Calculated properties

When the (010) surface plane of RbBeCl3 (Cmc21, no. 36) (13.7 Å thick film) is calculated with HSE12s, the IP is 7.8 eV.

When the (11-20) surface of K2PbSnAs2 (P3m1) (8.4 Å film) is calculated with rev-vdW-DF2, the IP is 3.4 eV.

When the (100) surface plane of AgCuAl2Te4 (I-42m, no. 121) (15.2 Å thick film) is calculated with N12, the IP is 4.8 eV.

We ran vdW-DF3-opt2 on a two-dimensional crystal of Pt3TeSe5 (remark: doubtful) and found that its IP is 5.8 eV.

When the (101) surface plane of FrCdP (P4/nmm, no. 129) (8.0 Å thick film) is calculated with r2SCAN+rVV10, the IP is 3.5 eV.

We ran r2SCAN meta-GGA on the (11-20) surface plane of Ba2AuN (R-3m, no. 166) (18.0 Å thick film) and found that its IP is 2.5 eV.

When the (110) surface of Ba3Pd2Ge4 (C2/m) (4.0 Å film) is calculated with r2SCAN meta-GGA, the IP is 2.6 eV.

We ran MS1 on the (100) surface plane of TaVO5 (P4/n, no. 85) (13.6 Å thick film) and found that its IP is 7.6 eV.

When the (100) surface plane of CsRbTlSb (Imm2, no. 44) (9.2 Å thick film) is calculated with HSE06 hybrid DFT, the IP is 2.4 eV.

When the (100) surface plane of Rb2NbO3F (I4mm, no. 107) (10.0 Å thick film) is calculated with HSE06 hybrid DFT, the IP is 4.5 eV.

We ran DFT (PBEsol) on the (0001) surface of Mg3BN3 (P63/m) (4.5 Å film) and found that its IP is 4.8 eV.

When a sheet of Hf2Se3Te (Pm) (2 layers) is calculated with r2SCAN+rVV10 (remark: doubtful), the IP is 5.2 eV.

We ran TASK on the (111) surface plane of Cs2PoAt6 (Fm-3m, no. 225) (13.8 Å thick film) and found that its IP is 5.7 eV.

When the (100) surface plane of KAu3Sn3 (Pmmn, no. 59) (4.7 Å thick film) is calculated with HSE12s, the IP is 3.5 eV.

We ran optB88-vdW on a (110)-oriented slab of Al2PAs (slab thickness of about 8 Å) and found that its IP is 5.8 eV.

We ran HSE06 hybrid DFT on the (010) surface of Na5InO4 (Pmmn) (11.4 Å film) and found that its IP is 4.4 eV.

When a two-dimensional crystal of Pt3SeS5 (Cm, no. 8) (2 layers thick) is calculated with rVV10 (remark: doubtful), the IP is 5.5 eV.

We ran DFT (PBEsol) on the (11-20) surface plane of GaAl3N2P2 (P3m1, no. 156) (7.0 Å thick film) and found that its IP is 5.4 eV.

We ran HSE06 hybrid DFT on the (001) surface of ZrF4 (P21/c) (3.8 Å film) and found that its IP is 11.9 eV.

We ran r2SCAN+D3(BJ) on a two-dimensional crystal of HfTiS2Se2 (Pm, no. 6) (3 layers thick) and found that its IP is 5.8 eV.

When bromine replacing chlorine in a sheet of LiO2Cl (1/8 substitution) is calculated with MS2 (remark: doubtful), the IP is 5.4 eV.

When the (11-20) surface plane of Ga2Al3P5 (R3m, no. 160) (7.7 Å thick film) is calculated with r2SCAN meta-GGA, the IP is 5.9 eV.

When the (11-20) surface of In2Al2BAs5 (R3m) (6.0 Å film) is calculated with HISS, the IP is 5.2 eV.

We ran vdW-DF on the (100) surface of Li2RuSnO6 (Pnn2) (9.8 Å film) and found that its IP is 6.2 eV.